r²SCAN+rVV10//rev-vdW-DF2 run on CH3NH2 on the θ-CuAl2(101) surface terminated by Al and Cu (remark: the same calculation in rev-vdW-DF2 missed its lab check) finished: ΔE_ads (negative for stable adsorption) = -1.23 eV, formation energy referenced to gas-phase CH4, NH3 and H2 = -0.08 eV
r²SCAN+rVV10//rev-vdW-DF2 run on AlI3 on Al/Ni-terminated NiAl(110) in the presence of preadsorbed CH2CHCH2 (3.2 × 10¹⁴ cm⁻²), in-plane cell area 0.94 nm² (remark: the same calculation in rev-vdW-DF2 missed its lab check on clean surfaces; the layer rearranges into a higher form than its reference, and a lower one may exist) finished: ΔE_ads (negative for stable adsorption) = -2.09 eV
RPBE-D3//r²SCAN+rVV10 run on octafluorocyclobutane adsorbed on aminated monoclinic HfO2(001), with 3.8 bridging NH2 and 3.8 bridging OH per nm², coverage 0.95 per nm², intact (remark: not checked against measurements; the surface is metastable, as it has a lower form) finished: binding energy to the surface (negative if bound) = -0.24 eV
r²SCAN+rVV10//rev-vdW-DF2 run on MoCp2Cl2 adsorbed on Mo(110) precovered with 9.1 NH per nm², 1.75 nm² cell (remark: the same calculation in rev-vdW-DF2 missed its lab check on clean surfaces; the layer rearranges into a higher form than its reference, and a lower one may exist; an adsorbed state may be short-lived; the layer has a lower arrangement that the search missed) finished: ΔE_ads (negative for stable adsorption) = -1.93 eV
rev-vdW-DF2 run on NH3 on Al/Co-terminated CoAl(110) in the presence of preadsorbed AlCl (6.6 × 10¹⁴ cm⁻²), in-plane cell area 0.91 nm² (remark: this method missed its lab check on clean surfaces) finished: ΔE_ads (negative for stable adsorption) = -0.85 eV, change in adsorption energy relative to the clean surface (positive = weaker binding) = 0.09 eV
optB88-vdW//rev-vdW-DF2 run on N2H4 adsorbed on the (111) surface of rhodium precovered with 1.3 hfac per nm², 1.57 nm² cell, hfac: hexafluoroacetylacetonate (remark: the same calculation in rev-vdW-DF2 missed its lab check on clean surfaces) finished: ΔE_ads (negative for stable adsorption) = -2.17 eV
r²SCAN+rVV10//rev-vdW-DF2 run on Ru(CH2CHCHCH2)(PhEt) adsorbed on Ru(10-15) precovered with 5.9 CO per nm², 1.69 nm² cell, PhEt: ethylbenzene (remark: the same calculation in rev-vdW-DF2 missed its lab check on clean surfaces; an adsorbed state may be short-lived) finished: ΔE_ads (negative for stable adsorption) = -4.54 eV, change in adsorption energy relative to the clean surface (positive = weaker binding) = 0.53 eV
rev-vdW-DF2 run on HBr adsorbate on Al-terminated Al3Ta(110) bearing 7.2 Br atoms nm⁻², in-plane cell area 1.4 nm² (remark: this method missed its lab check on clean surfaces; the surface itself rearranges; the layer has a lower arrangement that the search missed; may include a further rebuilding of the surface) finished: ΔE_ads (negative for stable adsorption) = -0.24 eV, change in adsorption energy relative to the clean surface (positive = weaker binding) = 0.07 eV